Simulation summary

According to LAK on r²SCAN geometries, an In atom (bonded to 6 O at 2.12 to 2.45 Å) in reduced-density amorphous InGaZnO₄ (ρ = 4.75 g cm⁻³) (defect-free quenched configuration #8) (remark: such values missed their lab check, which had only other elements; a learned potential made the glass) has a ¹¹⁵In NMR quadrupolar coupling parameter C_Q of -97 MHz.